Calculated properties

r2SCAN gives Br on the Se site (Br_{Se}) in HfGeSe in P4/nmm, no. 129 (substitution level 1/16) (remark: doubtful) a substitution energy of 1.09 eV.

PET-OMat-S (machine-learned potential) predicts that Zr on the Ti site (Zr_{Ti}) in titanium silicide Ti2Si3 in P63/mmc, no. 194 (substitution level 1/16) has a substitution energy of -0.14 eV.